HfN3Zr2 (space group Immm), (001) face, 19.3 Å film
functional: DFT (PBEsol)
workfunction: 2.97 eV

LaMgTl (space group P-62m)
functional: LAK
electronic DOS in a window of about ±0.4 eV centered on the Fermi energy: 0.367 states/eV per atom

As4LaSr2Ta (space group C2/m)
functional: vdW-DF2
electronic DOS in a window of about ±0.2 eV centered on the Fermi energy: 0.186 states/eV per atom

Ge4TiV (space group F222)
functional: DFT (PBEsol)
cell volume per atom: 14.8 Å³ per atom

WC-type NbN (space group P-6m2), C substituting for N, under -0.5% of biaxial strain in the (0001) plane, 5.56% C
functional: DFT (PBE)
electronic DOS in a window of about ±0.4 eV centered on the Fermi energy: 0.184 states/eV per atom

AlHSe2 (space group Pnma), V_Se^{×} defect (3-fold site), 32-atom cell
functional: B3LYP
theoretical largest energy gap near the Fermi level: 3.535 eV
theoretical energy gap between occupied and unoccupied states: 3.535 eV

InGaSSe (space group P-3m1), sheet, 1 layer
functional: PBE+D3(BJ)
ionisation energy: 5.86 eV

Mg2Sc (space group P63/mmc), Al_Mg defect, 25% Al
functional: DFT (PBEsol)
electronic DOS in a window of about ±0.4 eV centered on the Fermi energy: 0.951 states/eV per atom

CaPd2Ge2 (space group I4/mmm), As substituting for Ge, 1 in 10
functional: DFT (r2SCAN)
unit-cell parameter a: 4.309 angstrom
unit cell dimension c: 10.13 angstrom
average bond length at the dopant site (5 nearest neighbors): 2.542 angstrom
change in average atomic volume: 0.046 %

PbSnTe2 (space group R-3m), (11-20) face, 8.9 Å film
functional: HSE06@PBE
ionisation energy: 4.63 eV

zinc-blende GaP (space group F-43m), (110) surface, 17.3 Å film
functional: PBEsol+D3(BJ)
surface energy γ: 1.16 J/m^2
measured: surface energy 1.9 J/m² (zinc-blende, (110) face)

ordered In0.5Ga0.5Sb (space group P3m1)
functional: DFT (PBEsol)
remark: without LO-TO splitting
highest Γ-point phonon frequency: 205 cm⁻¹

FeCu3 (space group P4/mmm), (110) surface, 5.4 Å film
functional: DFT (PBE)
theoretical energy band gap: 0.00 eV

InGaN2 (space group P3m1), neutral N vacancy (site 3 of 6), 36-atom cell
functional: DFT (PBE)
average outward breathing displacement of the defect's nearest neighbours: -0.083 angstrom
maximum change in position of a host atom: 0.148 angstrom

boron phosphide, Si_B defect in a sheet, 1 in 16
functional: optB86b-vdW
theoretical energy gap between occupied and unoccupied states: 0.194 eV

Cr3Si-type trimolybdenum silicide, W_Mo defect, 4.17% W
functional: DFT (PBEsol)
electronic DOS in a window of about ±0.4 eV centered on the Fermi energy: 0.482 states/eV per atom

GeNiPdSi (space group P21/m)
functional: DFT (PBE)
remark: doubtful: it includes the strain energy of another functional's geometry
heat of formation: -0.42 eV atom⁻¹

fergusonite LaNbO4 (space group C2/c), (010) surface, 17.1 Å film
functional: DFT (PBEsol)
surface energy γ: 1.00 J/m^2

BiSbSnTe4 (space group R3m)
functional: DFT (PBE)
theoretical energy band gap: 0.23 eV

Al2NP (space group R3m), neutral N-on-P antisite, 28-atom cell
functional: DFT (PBEsol)
theoretical energy gap between occupied and unoccupied states: 0.000 eV

CoCu (space group R-3m), (11-20) face, 6.1 Å film
functional: PET-OMat-S (machine-learned potential)
surface energy γ: 2.02 J/m^2

MgO10Sn4Zn (space group Amm2)
functional: DFT (r2SCAN)
unit-cell parameter a: 10.26 angstrom
lattice parameter b: 3.945 angstrom
unit cell dimension c: 10.34 angstrom

wurtzite SiGe (space group P63mc)
functional: DFT (PBE)
unit-cell parameter a: 3.941 angstrom
unit cell dimension c: 6.511 angstrom

disilicon dinitride oxide (space group Cmc21), V_N^{×} defect, 30-atom cell
functional: PBE+D3
theoretical largest energy gap near the Fermi level: 1.820 eV
theoretical energy gap between occupied and unoccupied states: 0.768 eV

NaTaN2 (space group R-3m), (11-20) surface, 9.3 Å film
functional: DFT (r2SCAN)
EA: 2.09 eV

tin(II) iodide (space group R-3m)
functional: rVV10
cell volume per atom: 41.6 Å³ per atom

M'-yttrium tantalate (space group P2/c), (010) face, 5.4 Å film
functional: DFT (PBE)
remark: doubtful: it includes the strain energy of another functional's geometry
surface energy γ: 0.55 J/m^2

CdHgS4Zn2 (space group Cm), (010) face, 7.9 Å film
functional: DFT (r2SCAN)
remark: doubtful: it includes the strain energy of another functional's geometry
surface energy γ: 0.31 J/m^2

Ba2Te3 (space group I41md), (110) face, 9.4 Å film
functional: optB88-vdW
ionisation energy: 4.62 eV

In2O3, (0001) film, about 10 Å thick, with Y for the outermost In
functional: revTPSS
ionisation energy: 3.63 eV

Al7As2InP4Sb2 (space group Cm)
functional: DFT (r2SCAN)
remark: doubtful: it includes the strain energy of another functional's geometry
heat of formation: -0.50 eV atom⁻¹

CaGa3Ge3H3Sr2 (space group R3)
functional: DFT (PBEsol)
bulk modulus K: 54 GPa